Computed values

Within HISS, the nitrogen vacancy with an added oxygen atom near the interface of Si₃N₄ deposited on the polar faces of GaN (1.5 Å into the amorphous Si3N4 from interface 1, the Ga face, (0001), of GaN against Si3N4) (remark: one site in one model; a metastable level in HSE06; the defect moves or rebonds away from this site; the same calculation in HSE06 missed its lab check) is found to have an ε(+1/0) − E_VBM, GaN of 3.60 eV.
Within HISS, Al₂SiO₅/GaN(0001) interface with a nearby oxygen vacancy (0.8 Å into the amorphous Al2SiO5 from interface 1, the Ga face, (0001), of GaN against Al2SiO5) (remark: one site in one model; the same calculation in HSE06 missed its lab check) is found to have an ε(+1/0) − E_VBM, GaN of 3.28 eV.
the nitrogen vacancy with an added sulfur atom near the interface of SiO₂ deposited on the polar faces of GaN (1.3 Å into the GaN from interface 1, the Ga face, (0001), of GaN against SiO2) was studied in HSE (remark: one site in one model; this method missed its lab check), where its ε(0/-1) − E_VBM, GaN equals 3.19 eV.